DFT results

1. Rb$_2$U$_3$O$_8$(TeO$_3$)$_2$ in P$\bar{1}$: r²SCAN K$_0$ 29 GPa
2. ZrTaC2 in P4/mmm: r²SCAN K$_0$ 283 GPa
3. Ni$_2$PdSb$_6$ in P$\bar{3}$1m: r²SCAN K$_0$ 92 GPa
4. Rh$_2$Zn in Cm: r²SCAN K$_0$ 216 GPa